DFT results

With MACE-MPA-0 (machine-learned potential), we obtain for MgVBr6 (R-3) (+3% biaxial strain in the (0001) plane) a strain energy of 4.557 meV atom⁻¹ and a direction-averaged in-plane stress σ_ip (positive for tension) of 0.812 GPa.
With CHGNet 0.3.0 (machine-learned potential), we obtain for SnCuNi2 (Fm-3m) ((111) in-plane biaxial strain of -1%) a strain energy of 1.353 meV atom⁻¹ and a direction-averaged in-plane stress σ_ip (positive for tension) of -1.539 GPa.
With MACE-MPA-0 (machine-learned potential), we obtain for Al2ZnCu3 (Imma) ((001) in-plane biaxial strain of -3.6%) a strain energy of 25.97 meV atom⁻¹ and a direction-averaged in-plane stress σ_ip (positive for tension) of -9.541 GPa.
With DFT (PBEsol), we obtain for ordered Ba0.5Sr0.5TiO3 (P4/mmm) ((001) in-plane biaxial strain of -0.8%) a strain energy of 2.048 meV atom⁻¹ and a direction-averaged in-plane stress σ_ip (positive for tension) of -3.108 GPa.
Calculations on alpha-As2Te3 ((100) in-plane biaxial strain of -2.4%) with PET-OMat-S+D3(BJ) (machine-learned potential) yield a strain energy of 6.670 meV atom⁻¹ and a direction-averaged in-plane stress σ_ip (positive for tension) of -1.657 GPa.
Calculations on ordered Hf0.5Zr0.5SeTe (P-3m1) (under biaxial strain of +1% in the (0001) plane, other dimensions fixed) with r²SCAN+D3(BJ) yield a strain energy of 1.665 meV atom⁻¹ and a direction-averaged in-plane stress σ_ip (positive for tension) of 1.077 GPa.
With SevenNet-0 (machine-learned potential), we obtain for TaP (Cmcm) ((001) in-plane biaxial strain of +1%) (remark: doubtful: it relaxed to a cell whose proportions differ from the given one's by over 8%) a strain energy of 1.766 meV atom⁻¹ and a direction-averaged in-plane stress σ_ip (positive for tension) of 1.810 GPa.
Calculations on MoLaN3 (P2_1/m) ((001) in-plane biaxial strain of +2%) with DFT (r2SCAN) yield a strain energy of 7.814 meV atom⁻¹ and a direction-averaged in-plane stress σ_ip (positive for tension) of 3.800 GPa.
Calculations on zinc-blende ZnSe (F-43m) (+3.6% shear strain between [110] and [001]) with PET-MAD-S 1.6 (machine-learned potential) yield a strain energy of 3.701 meV atom⁻¹ and a shear stress τ of 1.455 GPa.
Calculations on NbVO5 (P4/nmm) (-0.75% [100] uniaxial strain) with PET-OMAD-S+D3(BJ) (machine-learned potential) yield a strain energy of 0.292 meV atom⁻¹ and a uniaxial stress (+ tensile, − compressive) of -0.952 GPa.
With PET-OMat-S (machine-learned potential), we obtain for CsKCu2C4 (P4/mmm) (+0.5% biaxial strain in the (001) plane) a strain energy of 0.164 meV atom⁻¹ and a direction-averaged in-plane stress σ_ip (positive for tension) of 0.199 GPa.
Calculations on Nb2V3Mo (R-3m) (-1% biaxial strain in the (0001) plane) with mBEEF yield a strain energy of 2.685 meV atom⁻¹ and a direction-averaged in-plane stress σ_ip (positive for tension) of -3.087 GPa.
Calculations on FePt2Ga (I4/mmm) (-1% uniaxial strain along [001]) with PET-OMat-S (machine-learned potential) yield a strain energy of 0.808 meV atom⁻¹ and a uniaxial stress (+ tensile, − compressive) of -1.727 GPa.
Calculations on a sheet of ScGeBiTe4 (+0.75% biaxial strain in its plane) with MACE-MPA-0 (machine-learned potential) yield a strain energy of 0.669 meV atom⁻¹ and a mean in-plane 2D stress (positive = tensile) of 0.622 N/m.
With DFT (PBEsol), we obtain for Hf2Cr2C3 (R3m) ((10-10) in-plane biaxial strain of +2%) a strain energy of 10.46 meV atom⁻¹ and a direction-averaged in-plane stress σ_ip (positive for tension) of 7.390 GPa.
With PET-OMAD-S+D3(BJ) (machine-learned potential), we obtain for SrCaMgPAs (Cmc21) (+3.6% biaxial strain in the (100) plane, other dimensions held) a strain energy of 18.21 meV atom⁻¹ and a direction-averaged in-plane stress σ_ip (positive for tension) of 3.148 GPa.
With rVV10, we obtain for C4H8N2O2Se (P-1) ((010) in-plane biaxial strain of +0.5%) a strain energy of 0.030 meV atom⁻¹ and a direction-averaged in-plane stress σ_ip (positive for tension) of 0.121 GPa.
With DFT (r2SCAN), we obtain for Li2RbBrCl2 (Immm) (-1.6% [010] uniaxial strain) a strain energy of 0.474 meV atom⁻¹ and a uniaxial stress (+ tensile, − compressive) of -0.387 GPa.
Calculations on stannite ZnCu2GeTe4 ((110) in-plane biaxial strain of -0.5%) with PET-OMAD-S (machine-learned potential) yield a strain energy of 0.341 meV atom⁻¹ and a direction-averaged in-plane stress σ_ip (positive for tension) of -0.435 GPa.
With PET-MAD-S 1.6 (machine-learned potential), we obtain for InCa2 (Pnma) ((001) in-plane biaxial strain of -1%) a strain energy of 1.135 meV atom⁻¹ and a direction-averaged in-plane stress σ_ip (positive for tension) of -0.580 GPa.
Calculations on antifluorite Mg2Si (+2.4% uniaxial deformation along [111], cell otherwise fixed) with optB88-vdW yield a strain energy of 4.209 meV atom⁻¹ and a uniaxial stress (+ tensile, − compressive) of 2.579 GPa.
With DFT (r2SCAN), we obtain for BiIn (P4/nmm) (+2% [110] uniaxial strain) a strain energy of 1.301 meV atom⁻¹ and a uniaxial stress (+ tensile, − compressive) of 0.659 GPa.
Calculations on LaFCl2 (P6_3/mmc) ((0001) in-plane biaxial strain of +0.8%) with vdW-DF-C09 (remark: doubtful: it relaxed to a cell whose proportions differ from the given one's by over 8%) yield a strain energy of 1.529 meV atom⁻¹ and a direction-averaged in-plane stress σ_ip (positive for tension) of 1.354 GPa.
Calculations on Ag (Fm-3m) ((111) in-plane biaxial strain of +1.5%) with DFT (LDA) (remark: doubtful: the k-mesh, or the interpolation on it, may be too coarse) yield a strain energy of 4.849 meV atom⁻¹ and a direction-averaged in-plane stress σ_ip (positive for tension) of 3.064 GPa.
Calculations on paratellurite (TeO2) (-1% [001] uniaxial strain) with DFT (PBEsol) yield a strain energy of 0.634 meV atom⁻¹ and a uniaxial stress (+ tensile, − compressive) of -1.299 GPa.
Calculations on Sr2CaMgCl8 (Cmmm) (-1% biaxial strain in the (100) plane) with TM yield a strain energy of 1.614 meV atom⁻¹ and a direction-averaged in-plane stress σ_ip (positive for tension) of -0.811 GPa.
Calculations on InFeRuNb (F-43m) ((001) in-plane biaxial strain of +1.5%) with LAK yield a strain energy of 7.011 meV atom⁻¹ and a direction-averaged in-plane stress σ_ip (positive for tension) of 4.769 GPa.
Calculations on Fe2NbZrP2 (Pmn2_1) ([001], [010] shear strain component = +1.5%) with DFT (PBEsol) yield a strain energy of 1.394 meV atom⁻¹ and a shear stress τ of 2.277 GPa.
With PET-OMat-S (machine-learned potential), we obtain for In8Co (P-62m) ((0001) in-plane biaxial strain of +1.5%) a strain energy of 1.218 meV atom⁻¹ and a direction-averaged in-plane stress σ_ip (positive for tension) of 0.440 GPa.
With DFT (r2SCAN), we obtain for W3MoO12 (Pmm2) (-1% biaxial strain in the (010) plane) a strain energy of 2.344 meV atom⁻¹ and a direction-averaged in-plane stress σ_ip (positive for tension) of -2.440 GPa.
Calculations on FeSeO (P2_1/c) ((100) in-plane biaxial strain of +1.2%) with hybrid DFT (HSE06) yield a strain energy of 3.472 meV atom⁻¹ and a direction-averaged in-plane stress σ_ip (positive for tension) of 3.853 GPa.
Calculations on Bi2CdS4 (R-3m) (+0.75% [1-100] uniaxial strain) with MACE-MPA-0+D3(BJ) (machine-learned potential) yield a strain energy of 0.278 meV atom⁻¹ and a uniaxial stress (+ tensile, − compressive) of 0.487 GPa.